Calculated properties

| Compound | Space group | Case | Functional | Remark | Result | measured |
|---|---|---|---|---|---|---|
| Mg2Si | Fm-3m | Al substituting for Mg, 1 in 32 | r²SCAN+rVV10 | doubtful | substitution energy 0.9 eV | - |
| InScZnO4 | R3m | (11-20) surface, 6.8 Å film | PW91 | - | ionization energy 5.4 eV | - |
| Sc2InGaO6 | R3 | - | rVV10 | - | volume 12 Å³/atom | - |
| trigonal ordered In₀.₅Al₀.₅P₀.₅As₀.₅ | P3m1 | - | PBE | - | bulk modulus 63 GPa | - |
| hexagonal titanium monosulphide (TiS) | P6̄m2 | - | r²SCAN+rVV10 | - | mean Fermi velocity 2.503 10⁵ m/s | - |
| trigonal Au₂CuSn₃ | P3̄1m | - | revPBE+D3(BJ) | - | density of states within about 0.4 eV of the Fermi level 0.344 states/eV per atom; shear modulus (Hill average) 29.73 GPa; Young's modulus (Hill average) 80.45 GPa; elastic constant C11 117.8 GPa; elastic constant C12 83.27 GPa; elastic constant C13 61.51 GPa | - |
| tetragonal Y₂AuCuSb₄ | P4̄m2 | - | PBEsol | - | density of states within about 0.4 eV of the Fermi level 0.272 states/eV per atom | - |
| Sn2Ge3SiN8 | Cm | Ga substituting for Ge (6-fold site), 1 in 6 | PBEsol | - | computed widest gap near the Fermi level 1.114 eV; computed gap between filled and empty levels 0.000 eV | - |
| Pt2GeSi | Pmc21 | - | PBE | - | density of states within about 0.4 eV of the Fermi level 0.248 states/eV per atom | - |
| monoclinic HfMoO₅ | Pm | - | PBE | - | volume 14 Å³/atom | - |
| CoAl | R-3m | neutral Al-on-Co antisite, 32-atom cell | PBEsol | - | density of states within about 0.4 eV of the Fermi level 0.844 states/eV per atom; spin polarisation near the Fermi level -25.14 %; largest spin moment on one atom 0.699 μB | - |
| beta-GaS | P63/mmc | sheet, 1 layer | optB86b-vdW | - | computed smallest direct gap 2.640 eV | bulk GaS (hexagonal, P63/mmc): smallest direct gap 3.05 eV |
| monoclinic Ti₂CoNiSi₂ | P2₁/m | - | PBE | - | energy of formation -0.8 eV/atom | - |
| BaSrCa8 | P4/m | - | PBEsol | - | volume 43 Å³/atom | - |
| tetragonal MgRuSn₄ | I4/mcm | neutral vacancy on the Ru sublattice, periodic cell with 24 atoms | PBE | - | mean outward shift of the defect site's first shell of neighbours -0.018 Å; largest shift of a host atom 0.047 Å | - |
| orthorhombic In₂GaAsSb₂ | Imm2 | (010) slab, d_slab = 6.6 Å | PBEsol | - | surface energy 0.5 J/m2 | - |
| orthorhombic PtCo₂Si₆ | Immm | (001) slab, d_slab = 5.8 Å | vdW-DF-cx | doubtful: it includes the strain energy of another functional's geometry | surface energy 2.1 J/m2 | - |
| hexagonal trilithium nitride (Li₃N) | P6/mmm | neutral vacancy on the Li sublattice (2-fold site), +1% biaxial (0001) strain, 32-atom supercell, Li-rich conditions | LDA | doubtful: it includes the strain energy of another functional's geometry | defect formation energy 3.1 eV | - |
| rhombohedral Bi2Te3 | R-3m | sheet, 1 layer | LDA | - | hole mass (harmonic mean over directions) 0.521 m_e | - |
| orthorhombic ordered PbZr₀.₅Ti₀.₅O₃ | Pmm2 | In atom occupying a Pb lattice site, sublattice concentration 1/8 | MACE-MPA-0 (machine-learned potential) | - | substitution energy 0.9 eV | - |
| aluminium arsenide (AlAs) | - | (110)-cut slab, approx. thickness 14 Å, Sb instead of the outermost As | revTPSS | - | ionization energy 4.8 eV | - |
| monoclinic ordered Hf₀.₂₅Zr₀.₂₅Ti₀.₅SiGe | P2 | - | MS2 | doubtful: it includes the strain energy of another functional's geometry | energy of formation -0.5 eV/atom | - |
| tetragonal LiTiO₂ | P4/mmm | F atom occupying an O lattice site (next to 4 Li and 2 Ti), sublattice concentration 1/16 | PBEsol | doubtful: it includes the strain energy of another functional's geometry | substitution energy 0.4 eV | - |
| tetragonal Al₃PAs₂ | I4̄m2 | (100) slab, d_slab = 10.0 Å | PBEsol+D3(BJ) | - | ionization energy 5.3 eV | - |